[WO2(C3H2O4)2]²⁻(aq), distorted octahedral, singlet, ligand bound by 4 carboxyl O; ligand, in any protonation state: malonate by ωB97M-V/SMD//B3LYP-D4 with no outer waters => q_IAO(W) 2.03 e, mean intrinsic atomic orbital charge per malonate ligand -1.30 e, IAO charge q(O_oxo), mean per ligand -0.71 e
TiC (Fm-3m), I migration by the interstitial mechanism, at rest I takes a site of C and pushes that atom out by PBEsol on rescaled r²SCAN geometries (remark: not checked against measurements; the small cell strains the interstitial, raising its energy; the small cell strains the saddle, raising its energy; a lower path may have been missed) => classical energy barrier to three-dimensional migration (no ZPE) 5.08 eV, 3D diffusion barrier with r2SCAN zero-point correction 5.07 eV
α-cristobalite SiO2(101) surface with 4.9 single silanol groups/nm², reaction Sn-O-H* + ZnEt2 → Sn-O-ZnEt* + C2H6 (next cycle's ligand exchange; following O-H* + SnCl4 → O-SnCl3* + HCl and then O-SnCl3* + H2O → O-SnCl2(OH)* + HCl and then O-SnCl2(OH)* + H2O → O-SnCl(OH)2* + HCl and then O-SnCl(OH)2* + H2O → O-Sn(OH)3* + HCl; the grafted Sn is bonded to one O and one OH of the surface), lateral cell size 1.63 nm² by HSE06-D3(BJ)//r²SCAN+rVV10 (remark: not checked against measurements; the starting surface has a lower form) => binding energy of the reactant to the surface (negative if bound) -0.83 eV, reaction energy with reactants and products at infinite separation -1.39 eV, reaction energy ΔE at the best site sampled, with reactants and products at infinite separation -1.57 eV, ΔE (separated reactants → adsorbed products, before desorption) -1.67 eV, ΔE for desorption of the volatile product 0.28 eV
gas-phase protolysis Ru(acac)2(CO)2 + HCl → Ru(acac)Cl(CO)2 + Hacac, Hacac: acetylacetone (enol), acac: acetylacetonate by transition-state theory with Eckart tunneling on ωB97M-V//ωB97X-D3(BJ) (ωB97X-V for some structures) (remark: this method missed its lab check on rates) => high-pressure-limit log₁₀(reaction efficiency per collision) at 100 °C -14.0, high-pressure-limit log₁₀(reaction efficiency per collision) at 200 °C -11.9, high-pressure-limit log₁₀(reaction efficiency per collision) at 300 °C -10.5, high-pressure-limit log₁₀(reaction efficiency per collision) at 400 °C -9.6
GaAl3P4 (P-43m), C on P's site, an ordered alloy, with the pure elements as reservoirs by r²SCAN with HSE06 band edges (remark: not checked against measurements) => defect formation energy at mid-gap 2.26 eV, favored charge state for the Fermi level at the gap center -1 e
Cu(111) (clean surface), C atom (in CH3; bonded to 3 H, and to 3 Cu of the surface) of the adsorbed product of the step NMe2* → NMe* + CH3* (earlier: NMe2 is adsorbed alone), θ = 1.14 nm⁻² by PBEsol ΔSCF on r²SCAN+rVV10 geometries (remark: not checked against measurements; the product may have lower forms) => core-level C 1s binding-energy shift (relative to C bonded to 3 H and N in gaseous HNMe2, after adding the adsorbate-free surface's work function) -2.66 eV
Al/Co-terminated CoAl(110) with O at the transition state for inward diffusion, 4.4 O nm⁻² adsorbed layer with 3 atoms per cell, most weakly bound atom, between its lowest-energy site at depth 0 to 2.15 Å and that at depth 2.15 to 4.3 Å, other atoms of the layer left on the surface by rev-vdW-DF2 => height of O relative to the top atomic plane of the clean surface -1.99 angstrom, nearest-neighbor O–Co distance 1.84 angstrom, nearest-neighbor O–Al distance 1.96 angstrom, distance between O and its nearest O neighbour in the adsorbed layer 3.45 angstrom, q_Bader(O) -1.59 e
non-crystalline In-Zn oxide of metal composition In:Zn = 1:5, H atom (neighbours Zn at 1.66 Å (which has 3 O), Zn at 1.67 Å (3 O); nearest O at 2.73 and 2.73 Å) at an O vacancy holding two H (charge 0; as two H on metals; the missing O was bonded to 4 Zn; nearest metals Zn at 1.9 Å, Zn at 1.9 Å, Zn at 2.3 Å, Zn at 2.4 Å and Zn at 3.1 Å) by DFT-r2SCAN (remark: such values missed their lab check, which had only other elements; a learned potential made the glass) => nuclear quadrupole coupling constant C_Q of ²H 0.049 MHz, electric-field-gradient (EFG) asymmetry η 0.87
Si(SiH3)2(OH)-H + CH3COOOH + HF reaction in water oxidizing the Si-H bond (silicon cluster model), stepwise oxidation by 1 molar preassociated etchant with 3 added explicit waters by ωB97M-V/C-PCM//B3LYP-D4 (remark: this method missed its lab check; in ωB97M-V/SMD it lies below a neighboring minimum, so is no barrier from that side) => ΔG at 25 °C from the separated reactants to the first transition state (Si–O bond formation with hydrogen transfer) 61.9 kJ mol⁻¹
TiSi (Pnma), Rh migration by the vacancy mechanism, on Si's site, paired with a vacancy of Si, axes b < c < a by PBEsol on r²SCAN geometries (remark: not checked against measurements) => solute–vacancy binding enthalpy at 0 K (positive when the pair is bound) 0.31 eV
α-gallium(III) nitride, Ca–Fe complex (Ca_Ga–Fe_Ga), charge 0, spin 2, about Cs symmetry, nucleus: N with 1 Fe at 1.82 Å, 2 Ga at 1.96 Å and 1 Ca at 2.28 Å, 1.82 Å from the atom with the most spin by PBEsol on HSE06 geometries => isotropic hyperfine parameter A_iso of ¹⁴N 4.08 MHz, nitrogen-14 anisotropic hyperfine parameter (A∥ − a)/2 -1.76 MHz, ¹⁴N quadrupole coupling constant e²qQ/h 1.27 MHz, Voronoi spin population of the atom 0.156 electrons
elementary step Al(Me-amd)Cl2* → AlCl2* + Me-amd* on the Al-terminated NiAl(100) surface, Me-amd: N,N'-dimethylacetamidinate by harmonic transition-state theory on optB88-vdW//rev-vdW-DF2 (remark: the same calculation in rev-vdW-DF2 missed its lab check on barriers; a lower minimum than the products' lies just after the saddle) => common logarithm of the rate constant of the back reaction in s⁻¹ per site, at 300 °C and unit coverages 9.3
H-terminated Ge(100)-(2×1) (one H per dimer atom), etch step (*Ge)2(*GeH)Ge(CH3) + H2O(g) → (*Ge)2Ge(CH3)(OH) + *GeH2 (H2O breaking the Ge-Ge dimer bond), 1.28 nm² slab model by HSE06-D3(BJ)//r²SCAN+rVV10 with a ωB97M-V cluster correction (remark: r2SCAN+rVV10 missed its lab check on barriers) => reaction barrier measured from the adsorbed initial state 1.49 eV, ETS (relative to separated reactants) 1.30 eV, reverse activation energy 1.28 eV, largest energy rise from any state to a later one on the reaction profile (overall barrier) 1.49 eV
one Ti adatom on strained Al(111) (εxx = εyy = +3%) by r²SCAN+rVV10 => energy change on exchange with a surface atom -1.967 eV
dissociation SiHCl3* → SiCl3* + H* on the mixed Ru/Si-terminated RuSi(110) surface (CsCl structure) precovered with 3.1 PF3 per nm², lateral cell area: 0.97 nm² by optB88-vdW//rev-vdW-DF2 (remark: the same calculation in rev-vdW-DF2 missed its lab check on clean surfaces' barriers) => transition-state energy relative to the adsorbed reactant 0.42 eV, ETS − E(gas-phase reactant) -0.20 eV
Al2O3/Si(001) stack, Al atom (bonded to 4 O at 1.74 to 1.84 Å; 2.8 Å from the defect's centre; 2.8 Å into the amorphous Al2O3 from the interface) at an O vacancy (charge +2; 4.3 Å into the amorphous Al2O3 from the interface) in a stack by PBEsol ΔSCF on HSE06 geometries (remark: atoms' shifts narrowly missed their lab check; one small model of the interface; includes a wider rearrangement of the stack; an unsure alignment; the frozen core made Al's shifts 12% off in test molecules) => Al 2p BE shift (reference: mean peak position inside the amorphous Al2O3, defect absent) 0.32 eV, Al 2p core-level shift in the initial-state approximation, relative to the average for atoms inside the amorphous Al2O3 in the absence of the defect 0.45 eV, core-hole screening part of the aluminum 2p XPS peak shift from the mean position inside the defect-free amorphous Al2O3 layer -0.13 eV
bilayer of GaSe-type GaInS2 (S-Ga-In-S from the bottom) on GaSe in AbbA BaaB stacking, anion positions in capital letters, lowest plane first, strained to remove the lattice mismatch by optB86b-vdW (remark: not checked against measurements; sensitive to the choice of valence shells) => interlayer separation measured between the facing planes of atoms 3.181 angstrom
a free-standing (001) film of 6 cation layers cut from polar orthorhombic (Pca21) HfO2, polar axis c, 1×2 cell, with 2 × (OH⁻ added on the positive face and H⁺ added on the negative face), doped with 1 Al for Hf and 1 F for O per 52 Å² cell, dopants in the middle layers by one-shot HSE06 on r²SCAN+rVV10 orbitals and geometries (remark: not checked against measurements; sensitive to the arrangement of H; the k-mesh can miss a band edge) => IE of the P⁻ face 8.17 eV, Eea (positively polarised face) 2.01 eV, χ (P⁻ surface) 2.59 eV
aqueous cleavage of the Zn-O bond of Zn(OH)(H2O)2-OZn(OH)(H2O)2 (a cluster model of an oxide of In, Ga, Zn or Sn, such as IGZO or ITO) by HO2⁻ (keeping its O-O bond), 3 additional explicit water molecules, 1 M etchant, pathway in which the metal first binds the incoming group by ωB97M-V/SMD//B3LYP-D4 (remark: this method missed its lab check; the metal has fewer neighbors than in many solids, so may react far more easily than its film; the metal may hold too few waters; ωB97M-V's barriers on metals are below measured ones; forms with a further bridge, which can be much lower, were left out) => gas-phase electronic energy component of the Gibbs free energy of activation at 25 °C 49.1 kJ mol⁻¹, ΔΔG‡_solv (continuum model, 25 °C) -15.7 kJ mol⁻¹, zero-point vibrational energy (ZPVE) contribution to the Gibbs energy of activation at 25 °C -4.1 kJ mol⁻¹, thermal enthalpy contribution to the Gibbs free energy of activation at 25 °C 0.7 kJ mol⁻¹, entropy term (-TΔS) of the free energy barrier at 25 °C -1.6 kJ mol⁻¹
wurtzite GaN with Ca on 25% of the cation sites and Nb on 12.5% of the cation sites, stress-free, one quasi-random Ga30Ca12Nb6N48 cell, uniform polarization reversal through the layered hexagonal structure by r²SCAN+rVV10 (remark: this method missed its lab check; real films switch at far lower fields) => intrinsic coercive field from the maximum slope of the switching path, forward 21.2 MV/cm, Ec,int from the path's maximum slope, backward direction 21.6 MV/cm
initially bare monoclinic HfO2(-111), after adding 5.3 HF per nm², one impact of a neutral 25 eV Ar atom, normal impact, in-plane distance from the aim point 1.68 Å for H (depth 0.8 Å) and 1.51 Å for O (depth 1.7 Å), sample at 0 K, depths referenced to the topmost host atom, negative outward by r²SCAN molecular dynamics (remark: the total energy wasn't well conserved; one trajectory, not a mean) => kinetic energy carried by the projectile 40.2 fs into the trajectory 8.62 eV, kinetic energy carried by the projectile 49.2 fs into the trajectory 10.20 eV, kinetic energy carried by the projectile 58.2 fs into the trajectory 10.40 eV, kinetic energy carried by the projectile 67.2 fs into the trajectory 10.47 eV, kinetic energy carried by the projectile 85.2 fs into the trajectory 10.51 eV, kinetic energy carried by the projectile 94.2 fs into the trajectory 10.51 eV
cubic calcium fluoride, Na atom occupying a Ca lattice site, spin state with total moment 2 μB for defect charge +1 and 1 μB for defect charge 0 by DFT-HSE06 (remark: the carrier changes its orbital on the way; from an extrapolated curve; such barriers missed their lab check, and real ones can be far lower) => ΔEb for hole capture, q = 0 (classical, from potential energy curves along the configuration coordinate) 0.40 eV, Marcus hole-capture barrier, q = 0 0.42 eV
free-standing AlN (100) thin film of 6 cation layers (body-centred tetragonal, P42/mnm), 2×1 slab with H2O adsorbed on both sides, 2 per 33 Å² on each, indexed to a 5.3 × 5.3 × 3.1 Å cell by r²SCAN on r²SCAN+rVV10 geometries (remark: not checked against measurements; sensitive to the arrangement of H) => abs(E_vac(top face) − E_vac(bottom face)) 0.00 eV
polar orthorhombic (Pca21) Hf0.5Zr0.5O2 with uncompensated vacancies on 3.12% of the O sites, (111) film at 0% biaxial strain, one quasi-random Hf16Zr16O62 cell, lowest unconstrained path found for polarization reversal in 32 formula units by r²SCAN+rVV10 => VTS per cation 33.21 Å3, theoretical Eg (at the transition state) 1.92 eV